First-principles data

When the (110) surface of TaPt (P4/mmm) (13.8 Å film) is calculated with r²SCAN, the workfunction is 4.5 eV. We ran BEEF-vdW on the Sn_Ge defect in Cu3 Ga4 Ge1 Sr2 (P-4m2) (1 out of 4) and found that its density of states within about 0.4 eV of the Fermi energy is 0.396 states/eV per atom. We ran r²SCAN on substitutional vanadium on the Fe site in Heusler MnFe2Si (1 out of 16) (remark: doubtful) and found that its net spin magnetic moment per cell is 21 Bohr magnetons and its largest local magnetic moment (spin contribution) is 2.849 Bohr magnetons. We ran SOGGA on 4H-silicon carbide and found that its calculated widest DOS gap near the Fermi level EF is 2.016 eV and its calculated occupied-unoccupied gap is 2.016 eV. In experiments on it, the band gap is 3.1 eV (4H, 298 K). When the neutral Va_Ti defect in Ti1 V2 (Fd-3m) (24-site supercell, μ_Ti at the Ti-rich limit) is calculated with r²SCAN, the energy of formation is 3.0 eV. We ran r²SCAN on the (100) surface of PtNi3Al4 (I4/mmm) (10.3 Å film) and found that its workfunction is 4.9 eV. We ran GGA-PBEsol on Al1 Ta2 (I41/amd) (remark: doubtful: the average over energy may be far from the value at the Fermi level itself, and can even change the other way) and found that its density of states within about 0.4 eV of the Fermi energy is 0.522 states/eV per atom. We ran GGA-PBEsol on Co1 Ni4 Pt4 (I4/mmm) and found that its bulk modulus K is 242 GPa. When the (100) surface of TiB (Cmcm) (6.5 Å film) is calculated with rMS-RPBEl, the density of states within about 0.2 eV of the Fermi energy is 0.625 states/eV per atom. When Pd3 Pu2 Zn1 (R-3m) is calculated with SevenNet-0 (machine-learned potential) (remark: doubtful: it relaxed to a cell whose proportions differ from the given one's by over 8%), the bulk modulus K is 97 GPa. We ran GGA-PBEsol on Bi1 La1 Y1 (P4/nmm) and found that its density of states within about 0.2 eV of the Fermi energy is 1.035 states/eV per atom, its Voigt–Reuss–Hill shear modulus is 29.82 GPa, its VRH Young's modulus is 76.06 GPa, its single-crystal elastic constant C11 is 88.12 GPa, its single-crystal elastic constant C12 is 49.72 GPa and its single-crystal elastic constant C13 is 28.15 GPa. We ran rMS-RPBEl on Fe2 Mn3 Si3 (P63/mcm) and found that its density of states within about 0.4 eV of the Fermi energy is 0.526 states/eV per atom, its degree of spin polarisation around EF is -37.36 % and its largest local magnetic moment (spin contribution) is 3.157 Bohr magnetons. We ran GGA-PBEsol on In1 N1 Sr1 (P4/nmm) and found that its bulk modulus K is 66 GPa. We ran HSE on the Ag2 Ge1 Hg1 S2 Te2(110) surface (Fmm2) (film thickness 12.0 Å) and found that its calculated E_gap is 1.8 eV. When the (100) surface of CaBiS2Br (C2/m) (13.2 Å film) is calculated with GGA-PBEsol, the ionisation energy is 5.5 eV. When the As1 La2 Pd2 Si1(11-20) surface (P-6m2) (film thickness 8.6 Å) is calculated with optPBE-vdW, the workfunction is 3.9 eV. We ran r²SCAN on the Rh3 Ru1(100) surface (I4/mmm) (film thickness 3.8 Å) and found that its surface energy γ is 2.7 J m⁻². When Pd substituting for Ni in VNi2Al (P4/mmm) (1 in 16) is calculated with GGA-PBEsol, the substitution energy E_sub is -0.1 eV. We ran GGA-PBEsol on the neutral Va_In defect (site 2 of 2) in ordered In0.75Al0.25As (Amm2) (32-atom cell, μi = μi(pure element)) and found that its energy of formation is 3.1 eV. When Ni1 Rh1 Ta2 V4 (Pm) is calculated with r²SCAN, the average distance between V and its 14 nearest neighbours is 2.812 Å and the average distance between Ta and its 14 nearest neighbours is 2.822 Å. When a neutral S vacancy (site 2 of 3) in a sheet of Pt4S3Se5 (36-atom cell) is calculated with TASK, the calculated widest DOS gap near the Fermi level EF is 0.826 eV and the calculated occupied-unoccupied gap is 0.826 eV. When YSc6InN8 (R3m) is calculated with HSE, the calculated widest DOS gap near the Fermi level EF is 1.206 eV and the calculated occupied-unoccupied gap is 1.206 eV. When wurtzite aluminum antimonide is calculated with PBEsol0, the calculated E_gap is 2.3 eV. In the lab, AlSb (phase not stated) shows a band gap of 1.68 eV (4 K, indirect). When the Fe6 Ge6 Mn1(10-11) surface (P6/mmm) (film thickness 11.3 Å) is calculated with DFT-LDA, the workfunction is 4.7 eV.